Calculated properties

crystal & space group & case & method & calculated band gap [eV] \\
\hline
CsSrCO3F & P-6m2, hexagonal & (11-20) plane strained biaxially by +1.5%, remaining dimensions unchanged & GAM & 3.98 \\
HgIn4Sb4S & R3m, rhombohedral & - & HSE12 & 0.37 \\
HfTiSi2O8 & C222, orthorhombic & -0.75% [010] uniaxial strain & DD-PBE0 & 4.77 \\
MgC2 & P4_2/mnm, tetragonal & biaxial ε∥ = +0.8%, (110) plane & DFT (PBEsol) & 2.36 \\